| formula | symmetry | theory | n(La 5d) per atom summed over filled states | band center ε_5d − E_F of occupied La states [eV] | n(La 4f) per atom summed over filled states | band center ε_4f − E_F of occupied La states [eV] | n(Pd 4d) per atom summed over filled states | band center ε_4d − E_F of occupied Pd states [eV] |
|---|---|---|---|---|---|---|---|---|
| La2PdCu3Ge4 | P-4m2 | r2SCAN | 2.2 | -2.63 | 0.2 | -1.90 | 9.2 | -3.43 |